beta-Ga2O3 [No. 12], Zr_Ga–Va_Ga, Ga sites with 4 O ligands, mean bond length 1.84 Å, and 4 O ligands, mean bond length 1.84 Å, net spin moment 1 μB when the charge is -1 and 0 μB when it is -2, metastable geometry at charge -1 by DD-r2SCAN + one-dimensional multiphonon theory with HSE06 coupling (remark: it has rearranged away from the named sites; one charge is never the lowest (negative U); such values missed their lab check badly, and real capture can be far faster) -> direct multiphonon capture cross-section at 300 K (electron capture at charge -1) 6.4e-23 cm²
diamond (C), Be_C–Va_C, charge -1, spin 1/2, about Cs symmetry, nucleus: C with 3 C at 1.50 to 1.51 Å, with the most spin by r2SCAN on HSE06 geometries -> net spin on the atom (in its Voronoi cell) 0.529 electrons
amorphous In-Ga-Zn oxide (In:Ga:Zn = 2:3:1), O atom (bonded to 1 In, 1 Ga and 2 Zn; to 1 In, 1 Ga and 1 Zn without the defect; 3.96 Å from the defect) at interstitial H (charge +1; as a hydroxyl; nearest metals Ga at 2.3 Å, In at 2.6 Å, In at 2.7 Å, In at 2.9 Å and In at 2.9 Å) by r2SCAN (remark: not checked against measurements; a learned potential made the glass; without the cell's charged background, about 0.2 eV higher per unit of positive charge; with the core hole its sign may differ) -> initial-state O 1s binding-energy shift (relative to its element's mean in the defect-free film) 0.16 eV, initial-state O 1s binding-energy shift (relative to the same atom without the defect) -0.10 eV
reaction Al(CH3)2* + ZrI4* → Al(CH3)2I* + ZrI3* on Al-terminated D023-ZrAl3(110) by harmonic transition-state theory on RPBE//rev-vdW-DF2 (remark: close to its periodic image, so may depend on the cell's size; only an estimate, as no saddle converged) -> log10 of the forward rate constant in s⁻¹ (200 °C, per site at unit coverages) 3.1, log10 of the forward rate constant in s⁻¹ (300 °C, per site at unit coverages) 4.6, log10 of the forward rate constant in s⁻¹ (400 °C, per site at unit coverages) 5.7, log10 of the backward rate constant in s⁻¹ (300 °C, per site at unit coverages) 6.4
bilayer of PtSSe (Se-Pt-S from the bottom) on H-MoTe2 sliding from AbA BaC to AbA CbA stacking, stacking listed bottom to top, anions in uppercase, layers strained to a common in-plane lattice constant by r2SCAN+rVV10 (remark: not checked against measurements) -> lattice constant 3.571 Å, biaxial strain of the H-MoTe2 layer 0.99 %, biaxial strain of the PtSSe (Se-Pt-S from the bottom) layer -0.98 %, magnitude of the electrostatic potential step across a lone PtSSe layer on this lattice 0.736 V, change in the electrostatic potential step (vacuum above minus below) -24.3 mV, switchable 2D polarization (half the magnitude of the change in the vertical dipole per area) 0.108 pC/m
amorphous Ga-Zn-O with Ga:Zn = 2:1, O atom (bonded to 3 Ga; 3.51 Å from the defect) at an O vacancy (charge +2; the missing O was bonded to 3 Ga; nearest metals Ga at 1.9 Å, Ga at 1.9 Å, Ga at 2.1 Å, Ga at 3.2 Å and Zn at 3.5 Å) by HSE06 on r2SCAN geometries (remark: such values missed their lab check; a learned potential made the glass; includes a lasting rearrangement of the glass; the sign means little, as η is near 1) -> quadrupole coupling C_Q of ¹⁷O -5.05 MHz
layered hexagonal (held flat) ZnO with Se on 8.33% of the anion sites, stress-free, Zn48O44Se4 cell by HSE06 on r2SCAN+rVV10 geometries (remark: not checked against measurements) -> energy relative to the wurtzite phase 190.7 meV per formula unit
tetragonal rutile SnO2, Al_Sn–Al_Sn, charge -1, spin 1/2, about Cs symmetry, nucleus: Al with 6 O at 1.87 to 2.16 Å, part of the defect, 2.16 Å from the atom with the most spin by DD-PBE0 on HSE06 geometries (remark: the isotropic part lacks core polarization) -> isotropic ²⁷Al hyperfine coupling a -10.8 MHz, axial ²⁷Al hyperfine coupling b (A∥ = a + 2b) 0.89 MHz